Computed values

Formula & Space group & System & Functional & Remark & Result & measured \\
\hline
UMn & Fd-3m & (211) surface & DFT-r2SCAN & - & work function φ 3.46 eV & - \\
SrZnV2O7 & P21/c & - & r2SCAN+U & without LO-TO splitting & highest-frequency Γ mode without LO–TO splitting 996 1/cm & - \\
stannite Cu2ZnSiS4 & I-42m & - & perturbation theory (r2SCAN) & - & ε∞ (AMSET input) 6.8 & - \\
tetragonal Na₂HgGeO₄ & I4̄ & - & DFT-r2SCAN & - & volumetric mass density 5.37 g cm⁻³; formation energy ΔEcp relative to the most competing phases 46 meV/atom; atomisation energy per atom 3.75 eV per atom & - \\
sulvanite Cu₃NbTe₄ & P4̄3m & - & r2SCAN's bands fitted to HSE06's (with spin-orbit coupling) & - & HSE06+SOC band gap of the bands used 1.46 eV & - \\
tetragonal CuMg₂AlSe₄ & I4̄2m & - & DFT-HSE06 & - & theoretical direct gap Eg^dir 2.72 eV; theoretical energy gap including spin-orbit interaction 2.67 eV & - \\
CuMgInTe3 & Cm & - & DFT-r2SCAN & - & aa component of the lattice thermal conductivity tensor at 300 K (BTE with r2SCAN force constants) 5.74 W m⁻¹ K⁻¹; lattice thermal conductivity along the b axis at 300 K (BTE, r2SCAN) 7.33 W m⁻¹ K⁻¹; lattice thermal conductivity along the c axis at 300 K (BTE, r2SCAN) 5.64 W m⁻¹ K⁻¹; phonon mean free path at which the normalized cumulative κL reaches 0.5 (BTE with r2SCAN, T = 300 K) 109.2 nm; isotopically pure average lattice thermal conductivity at 300 K (r2SCAN, BTE) 6.39 W m⁻¹ K⁻¹; 4ph scattering rate Γ_4ph normalised by the total rate for heat-carrying modes at 300 K (BTE with r2SCAN force constants) 17.8 % & - \\
tetragonal Hf₄TaN₄ & I4/m & - & Eliashberg theory (on r2SCAN's linear response, with PBEsol's spin-orbit correction) & - & r2SCAN λ⟨ω²⟩ with spin-orbit correction where applied 754 meV²; Allen-Dynes logarithmic average frequency ωln (r2SCAN, any SOC correction included) 25.4 meV & - \\
(145̄0)-oriented rhombohedral Gd₃Pd₄ surface & R3̄ & - & DFT-r2SCAN & - & surface energy σ 1.12 J/m2 & - \\
orthorhombic CaCd₂O₃ & Cmcm & - & r2SCAN's bands fitted to HSE06's (with spin-orbit coupling) & - & HSE06+SOC band gap of the bands used 1.90 eV & - \\
hexagonal GdRu₃B₂ & P6/mmm & - & time-dependent LDA & - & TDDFT principal electron energy-loss peak position 31.0 eV & - \\
monoclinic Ca₂La₃N₄ & C2/m & wavelength: 633, thickness: 10 & r2SCAN, for the best-conducting or the mean polarisation & - & energy ħω_pl of the lowest plasma resonance (highest-conductivity or mean polarisation) 0.71 eV; photon energy at which the interband ε2 reaches 1 for the best-conducting or the mean polarization 1.28 eV & - \\
monoclinic Sc₂(SO₄)(SeO₃)₂ & P2₁/c & no spin & r2SCAN+rVV10 & - & atomic volume 13.7 Å3/atom & - \\
Ca2MnZn2As2O2 & I4/mmm & - & DFT-r2SCAN & the magnetic order is undecided & largest site-resolved magnetic moment 3.85 μB; magnetization 0.00 T; magnitude of the spin polarization at the Fermi level 0.00 %; E(lowest non-FM order) − E(FM) -8 meV per magnetic atom & - \\
YMnGe & Pnma & - & r2SCAN+rVV10 & - & unscreened plasma frequency along a 0.91 eV; plasma frequency ωp along b 1.46 eV; unscreened plasma frequency along c 1.09 eV; highest Drude plasma frequency along any direction 1.46 eV; ω_p²(majority spin) − ω_p²(minority spin) 0 eV² & - \\
rhombohedral ZnAlPS & R3m & - & DFT-r2SCAN & - & LTC in the direction of easiest heat flow at 300 K from the phonon Boltzmann equation at the r2SCAN level 22.66 W m⁻¹ K⁻¹; relative increase in r²SCAN κ_lat at T = 300 K on removing phonon-isotope scattering 3.78 % & - \\
(110)-oriented cubic CaGdHg₂ surface & Fm3̄m & - & DFT-r2SCAN & - & surface energy σ 0.81 J/m2 & - \\
tetragonal Mg₄MnTe₅ & I4̄ & - & r2SCAN+rVV10 & - & volumetric mass density 3.98 g cm⁻³; formation energy ΔEcp relative to the most competing phases 11 meV/atom; atomisation energy per atom 3.25 eV per atom & - \\
monoclinic Hg₂ZnTe₃ & Cc & temperature: 300 & Boltzmann equation in PBEsol & - & mean relative phonon linewidth at 300 K (BTE, PBEsol) 4.28 %; fraction of lattice thermal conductivity due to wave-like tunneling at 300 K from the Boltzmann transport equation with PBEsol 6.33 % & - \\
zinc-blende GeSi & F4̄3m & - & r2SCAN, Reuss's bound at 300 K & - & r2SCAN Reuss-averaged bulk modulus at 300 K 82.3 GPa & - \\
monoclinic ScV₂O₆ & Cm & temperature: 100 & Boltzmann equation in r2SCAN+U & without scattering by spins & directionally averaged κL at 100 K (BTE, r2SCAN+U) 8.29 W m⁻¹ K⁻¹; lowest directional κL at 100 K (r2SCAN+U, phonon BTE) 4.26 W m⁻¹ K⁻¹; κ_lat anisotropy ratio (max/min) at 100 K from BTE calculations using r2SCAN with a Hubbard U correction 2.67 & - \\
(210)-oriented tetragonal Hf₃Zr₂Si₄ surface & P4₁2₁2 & - & DFT-r2SCAN & - & work function φ 3.82 eV & - \\
orthorhombic NdNiGa₂ & Cmmm & - & r2SCAN+rVV10 & - & width of the hyperbolic energy window 0.00 eV; CIELAB chroma C*ab 6; perceptual lightness L* 73; red–green coordinate a* 0.00; b* value 6; smallest eigenvalue of the plasma frequency tensor 2.39 eV & - \\
tetragonal WMo₂O₆ & P4₂/mnm & - & r2SCANh & - & net spin moment 0.00 μ_B/atom & - \\
(001)-oriented tetragonal tantalum monoarsenide surface & I4₁md & - & DFT-r2SCAN & - & surface energy σ 2.32 J/m2 & - \\
AgInTeSe & I212121 & - & G0W0 with spin-orbit coupling & - & theoretical bandgap 0.81 eV & - \\
orthorhombic strontium zirconium trioxide & Pnma & - & r2SCANh & - & static dielectric constant ε0 33.7 & static permittivity 30 (ceramic, at 7 GHz) \\
Li5Ni2O2F5 & I4/mmm & - & Boltzmann equation in r2SCAN+U & without scattering by spins & κ_lat anisotropy ratio (max/min) at 300 K from BTE calculations using r2SCAN with a Hubbard U correction 1.33; lowest directional κL at 300 K (r2SCAN+U, phonon BTE) 6.02 W m⁻¹ K⁻¹; mean phonon thermal conductivity κph at 300 K calculated using r2SCAN with a Hubbard U correction 7.36 W m⁻¹ K⁻¹ & - \\
rhombohedral tribarium diarsenate & R3̄m & - & DFT-r2SCAN & - & heat of formation -2.52 eV per atom & formation enthalpy -3421 kJ/mol (298 K) \\
chalcopyrite ZnSiSb₂ & - & - & DFT-r2SCAN & - & volumetric mass density 5.10 g cm⁻³; formation energy ΔEcp relative to the most competing phases 45 meV/atom; atomisation energy per atom 2.84 eV per atom & - \\
orthorhombic RaVS₃ & Cmc2₁ & - & DFT-r2SCAN & - & volumetric mass density 5.10 g cm⁻³; formation energy ΔEcp relative to the most competing phases 0 meV/atom; atomisation energy per atom 4.64 eV per atom & - \\
orthorhombic copper diselenide & Pnnm & - & DFT-r2SCAN & - & resistivity ρ at 300 K 26.1 uOhm cm & - \\